Simulation summary

Formula; Symmetry; Case; Theory; Remark; Result
RuBiO3; R3c; -; DFT-PBEsol; doubtful; density of states within about 0.4 eV of the Fermi level 0.578 states/eV per atom
CuAg2Ir9; Pm; -; DFT-r2SCAN; -; density of states within about 0.4 eV of the Fermi level 0.947 states/eV per atom
Ga5CoY; P4/mmm; neutral Co_Ga center (12-fold site), 28-atom cell; DFT-PBE; -; "density of states within about 0.4 eV of the Fermi level 0.420 states/eV per atom; spin polarisation near the Fermi level -11.28 %; net spin moment of the cell 1.135 μB; largest spin moment on one atom 1.193 μB"
Ti2ZrO; Cmmm; W_Zr center (14-fold site), 25% W; WC; -; density of states within about 0.4 eV of the Fermi level 0.804 states/eV per atom